Computed values

Within r²SCAN-D4//ωB97X-D3(BJ), an intermediate of the gas-phase abstraction MoO2I2 + H → MoO2I + HI (doublet, with both the old and the new bonds) (remark: not checked against measurements) is found to have an enthalpy at 298 K relative to the separated reactants of -52.6 kJ/mol.

gaseous InMe(OSiH3) (name: methyl(siloxo)indium) was studied in ωB97X-D3(BJ), where its Hirshfeld charge on the In atom equals 0.52 e, its Hirshfeld charge on the methyl ligand equals -0.11 e, its Hirshfeld charge on the siloxo ligand equals -0.40 e, its Hirshfeld spin population on the In atom equals 0.64, its Hirshfeld spin population on the methyl ligand equals 0.27 and its Hirshfeld spin population on the siloxo ligand equals 0.09.

the adsorbate cyclo[CH2CH2CH2CH2CH] on a CoSi(100) slab with Co and Si both in the terminating layer was studied in rev-vdW-DF2, where its shortest bond from adsorbate C to surface Si equals 1.95 Å, its shortest bond from adsorbate H to surface Co equals 1.84 Å and its longest C-C bond length within the adsorbate equals 1.55 Å.

A Ge–O defect pair (Ge_{Si}–O_{i}) in quartz (SiO2) (space group P3221) (charge 0, atom: O with 1 O at 1.48 Å and 1 Ge at 1.77 Å, bonded to the defect's own O) was studied in r2SCAN, where its Bader charge of O (ground state) equals -0.67 e and its change in the Bader charge of O (from the perfect crystal) equals 0.96 e.

A C atom (bonded to 3 F and C) of intact adsorbed CF3COOH on O-covered Mo(110) (0.50 ML, threefold sites, 2×1) (adsorption density 0.89 nm⁻²) was studied in r²SCAN on r²SCAN+rVV10 geometries (remark: at best metastable, as a reacted form is lower), where its Bader charge of C (ground state) equals 1.95 e, its Bader charge of C (with the core hole, counting its charge) equals 0.85 e and its adsorbate's gain of Bader electrons with the core hole (which overstates the charge transfer) equals 0.75.

Within r²SCAN+rVV10, (1,3-cyclohexadiene)(p-cymene)ruthenium adsorbed on a full inhibitor layer of (dimethylamino)trimethylsilane (bound by SiMe3(NMe2) → SiC5H14N* + ½ H2; 1.9 per nm²), less one molecule per cell, on clean (0001) facet of Ru (cell footprint 1.57 nm²) is found to have a shortest distance from the molecule's C to the surface's Ru of 2.23 Å, a shortest distance from the molecule's Ru to the surface's Ru of 2.35 Å, a height of the precursor's Ru above the undisturbed layer's top heavy atom of -2.7 Å and a net Bader charge of the adsorbed molecule of -0.58 e.

layered hexagonal (held flat) GaN with Ca on 8.33% of the cation sites and Si on 8.33% of the cation sites (stress-free, one quasi-random Ga40Ca4Si4N48 cell) was studied in r²SCAN+rVV10 (remark: not checked against measurements), where its lattice constant a equals 3.361 Å and its lattice constant c equals 4.574 Å.

Within r2SCAN, the 180° DW on (110) in o-HfO2 (Pca21) (with the tetragonal pattern reversed and the polar layers shifted by half a cell) (remark: not checked against measurements) is found to have a wall energy of 777.5 mJ/m², a barrier for the whole wall to move one step (with oxygen staying in its cation tetrahedron) of 133.7 mJ/m² and a change in polarization across the wall (with oxygen staying in its cation tetrahedron) of 104.2 μC/cm².

An In atom (bonded to 6 O; 3.69 Å from the defect) at an O vacancy holding one H (charge -1; as H on metal; the missing O was bonded to 2 In and 2 Zn; nearest metals Zn at 1.9 Å, Zn at 2.0 Å, In at 2.2 Å, In at 2.4 Å and Zn at 3.3 Å) in amorphous In-Zn-O with In:Zn = 1:2 was studied in r2SCAN (remark: such values missed their lab check, which had only other elements; a learned potential made the glass; it may ionize in a larger cell; metals trap two of the electrons, and in HSE06 such forms are almost never as stable as charge +1), where its quadrupole coupling C_Q of ¹¹⁵In equals 252 MHz and its field-gradient asymmetry η equals 0.55.

cadmium volume diffusion in crystalline fcc copper was studied in RPBE (remark: the same calculation in r2SCAN missed its lab check), where its migration barrier of the pair of substitutional Cd and a vacancy on Cu sites equals 0.70 eV.

Within r²SCAN+rVV10 with HSE06 band edges, interstitial P in 2H-MoTe2 (space group P63/mmc) (with the pure elements as reservoirs) (remark: a lower state may be missing; not checked against measurements) is found to have a formation energy with Fermi level in mid gap of 0.95 eV and a most stable charge with Fermi level in mid gap of 1 e.

Within RPBE//r²SCAN+rVV10, the reaction Mg* + F* + SiH4(g) → MgH* + SiH3F(g) at a top Mg atom (originally bonded to 5 F) on MgF2(110) surface (simulation cell with a 1.58 nm² cross-section parallel to the surface) (remark: not checked against measurements; a state may be metastable) is found to have a reaction energy of the ligand's uptake of 1.20 eV.

Within CCSD(T)//ωB97X-D3(BJ), dissociative electron ionisation of an isolated GaH2Br molecule into GaHBr⁺, atomic hydrogen and 2 outgoing electrons (remark: not checked against measurements) is found to have a thermochemical threshold energy at 0 K of 10.71 eV.

A P vacancy (VP) in cubic GaP (charge +2, spin 1/2, about C3v symmetry, nucleus: Ga with 4 P at 2.35 to 2.39 Å, 3.66 Å from the atom with the most spin, mean of 3 alike) was studied in r²SCAN on HSE06 geometries (remark: this charge is never the stable one; the isotropic part lacks core polarization; in a test radical the isotropic part was over 25% off the all-electron value), where its isotropic ⁶⁹Ga hyperfine coupling a equals 12.8 MHz and its axial ⁶⁹Ga hyperfine coupling b (A∥ = a + 2b) equals 1.60 MHz.

Within ωB97M(2)//PBE0-D3(BJ), the gas-phase reaction RuCpCl(CO)2 → RuCpCl(CO) + CO (remark: this method missed its lab check) is found to have a bond dissociation enthalpy at 298 K of 154.9 kJ/mol.

Within CCSD(T)//ωB97X-D3(BJ), the gas-phase dissociative ionization e⁻ + SiMe3(OMe) → SiMe3⁺ + OCH3 + 2 e⁻ (remark: not checked against measurements) is found to have a thermochemical threshold energy at 0 K of 11.36 eV.

Within r²SCAN with HSE06 band edges, C on Ti's site in anatase TiO2 (space group I41/amd) (remark: the carriers may be the host's own; a charge may not be stable; the host's gap is unsure; the carriers probably lie mostly on the host's atoms) is found to have a transition level above valence band (+4/+3) of 0.75 eV and a transition level below conduction band (+4/+3) of 2.89 eV.

Within optB88-vdW//r²SCAN+rVV10, the reaction HfCp2Me2 → Hf(C5H5)2Me* + Me* (opening one of the surface's Si-Si bonds; HfCp2Me2 = bis(cyclopentadienyl)dimethylhafnium) on Si(100)-(2×1), with one H on each dimer atom (1.18 nm² cell) (remark: not checked against measurements) is found to have a reaction energy (from the separated reactants to the adsorbed products) of -0.66 eV.

Li substituting for C (LiC) in 4H-SiC (4H polytype, C k site, charge state +3, off-site Li resembling an interstitial-vacancy pair, free-carrier scattering neglected, directionally averaged) was studied in HSE06 (partly with r²SCAN force constants) + T-matrix and Boltzmann transport (remark: the same calculation in r2SCAN missed its lab check on dopants that give free carriers; the defect's scattering is probably a little low; from a small supercell, whose images affect the defect strongly), where its lattice thermal conductivity at 300 K (1e17 defects/cm³) equals 469 W/(m K), its lattice thermal conductivity at 300 K (1e18 defects/cm³) equals 448 W/(m K), its lattice thermal conductivity at 300 K (1e19 defects/cm³) equals 348 W/(m K) and its lattice thermal conductivity at 300 K (1e20 defects/cm³) equals 175 W/(m K).

Rh(acac)2 adsorbed on Al/Rh-terminated RhAl(110) (acac: acetylacetonate) was studied in r²SCAN+rVV10//rev-vdW-DF2 (remark: the same calculation in rev-vdW-DF2 missed its lab check), where its formation energy (against Rh(s), CH4(g), H2O(g) and H2(g)) equals 10.04 eV.

Within ωB97M-V//ωB97X-D3(BJ), gaseous RhClBr2⁺ (quartet, cation of: dibromochlororhodium) (remark: a ground state's spin is unsure; the ion may have a lower form) is found to have an electronic energy of the doublet relative to the quartet of -0.02 eV.

An O atom (neighbours Zn at 1.92 Å (which has 4 O), Zn at 2.08 Å (4 O), In at 2.17 Å (6 O), In at 2.24 Å (5 O); 1.94 Å from the defect) at an O vacancy (charge +2; the missing O was bonded to 2 In and 1 Zn; nearest metals Zn at 2.0 Å, In at 2.3 Å, In at 2.6 Å, Ga at 3.2 Å and Zn at 3.3 Å) in a-InGaZnO (In:Ga:Zn = 3:1:2) was studied in HSE06 on r²SCAN geometries (remark: such values missed their lab check; a learned potential made the glass), where its quadrupole coupling C_Q of ¹⁷O equals 2.56 MHz and its field-gradient asymmetry η equals 0.26.

The reaction Hf-N + NH3 → Hf-NH2 + H-N of one molecule with one Hf-N bond in amorphous-phase Hf2Si2O5N2 (scissile bond 2.06 Å, one site picked for a low-lying TS, Hf reaction center bound to 3 O and 2 N, departing N bound to 4 Hf at 94°, 103° and 136° from the scissile bond) was studied in PBE0-D3(BJ) on r²SCAN+rVV10 geometries (remark: barely checked against measurements; a learned potential made the glass; other bonds change too; probably about 0.2 eV too low, to judge by coupled cluster on molecules; the search is unsure in glasses with a metal; the attacked bond doesn't fully break), where its transition-state energy (relative to the free gas and the empty glass) equals 0.06 eV and its activation barrier (from the molecule's lowest state beside the bond) equals 1.52 eV.

Within r2SCAN, wurtzite-type GaN with Sc substituting 25% of the cations in c-axis-oriented columns (no applied stress, Ga36Sc12N48 supercell, polarization reversed uniformly by way of the layered hexagonal phase) (remark: the same calculation in r2SCAN+rVV10 missed its lab check; real films switch at far lower fields) is found to have an intrinsic coercive field from the path's steepest slope (forward) of 30.3 MV/cm and an intrinsic coercive field from the path's steepest slope (backward) of 29.9 MV/cm.

Within DD-RSH-CAM, H substituting for O (HO) in t-ZrO2 is found to have a distance from the H atom to its nearest neighbour, O (charge +3) of 0.97 Å, a displacement of the H atom from the lattice site (charge +3) of 2.00 Å, a distance from the H atom to its nearest neighbour, Zr (charge +1) of 2.09 Å, a displacement of the H atom from the lattice site (charge +1) of 0.15 Å, a distance from the H atom to its nearest neighbour, Zr (charge -1) of 1.95 Å and a displacement of the H atom from the lattice site (charge -1) of 1.19 Å.

gaseous CHF2Cl (name: chlorodifluoromethane) was studied in ωB97M-V//ωB97X-D3(BJ) (remark: not checked against measurements; spin-contaminated; not a one-electron transition, so may not be a spectrum's first strong band), where its anion vertical detachment energy (the anion is in loosely held pieces) equals 4.06 eV.

Within TASK on r²SCAN geometries, Ge (Fd-3m) substitutionally doped with 1.4×10²¹ cm⁻³ Bi (3.12 at.%) (periodic neutral impurities, r2SCAN lattice of the undoped host, spin-orbit coupling neglected, conduction band minimum taken at the L point) (remark: not checked against measurements) is found to have a number of free electrons per dopant of 1.

Within RPBE//rev-vdW-DF2, the reaction Ru(EtCp)* + H* → Ru* + EtCpH* on Al-terminated RuAl(100) (EtCpH: 1-ethylcyclopentadiene) (remark: the saddle is only one stage's, and another may be higher; a much lower path may exist; DFT didn't follow the whole path) is found to have an activation barrier from the separately adsorbed reactants of 2.72 eV.

Within PBEsol, Sn at the Cu(111)/TiN(111) coincidence interface with N-terminated TiN (1 solute per 0.66 nm², 4:3 surface unit cell match, twist angle 30°, TiN strain -2.4% and -2.4%) (remark: not checked against measurements; an idealized interface, with no sites tried inside the TiN) is found to have a segregation energy from a substitutional site in bulk Cu (negative if bound) (most stable site) of 0.02 eV.

An O atom (in C5H7O2; bonded to C, and to Al of the surface; O-C 1.41 Å, O-surface Al 1.76 Å) of reacted acetylacetone (enol) (split into C5H7O2 (on Al and N) and H (on N)) on clean AlN(10-10) (adsorption density 1.08 nm⁻²) was studied in r²SCAN on r²SCAN+rVV10 geometries (remark: other products may be lower), where its Bader charge of O (ground state) equals -1.39 e, its Bader charge of O (with the core hole, counting its charge) equals -0.78 e and its adsorbate's gain of Bader electrons with the core hole (which overstates the charge transfer) equals 0.26.

the reaction 1/2 [RuF5]2(g) + 9/2 SiH3Cl(g) → RuSi(s) + 5/4 SiF4(g) + 9/4 SiCl2(g) + 27/4 H2(g) was studied in r²SCAN+rVV10//rev-vdW-DF2 (remark: this method missed its lab check, putting depositions too far uphill), where its electronic reaction energy equals -7.64 eV, its reaction free energy with each gas at 1 bar (200 °C) equals -10.85 eV, its reaction free energy with each gas at 1 bar (300 °C) equals -11.45 eV and its reaction free energy with each gas at 1 bar (400 °C) equals -12.06 eV.

An O atom (bonded to 2 Ta of the surface; one of 2 alike) of reacted O3 (split into 3 × O (on Ta)) on adsorbate-free cubic-phase TaN(100) with structural distortion (adsorption density 0.65 nm⁻²) was studied in r²SCAN ΔSCF on r²SCAN+rVV10 geometries (remark: its lab check passed, but had no case like this; the thin slab distorts; the surface is metastable, as it has a lower form; the slab is probably too thin, so it may be 0.4 eV off; other products may be lower), where its core-level O 1s binding energy (from the Fermi level, calibrated to one measured line) equals 530.13 eV.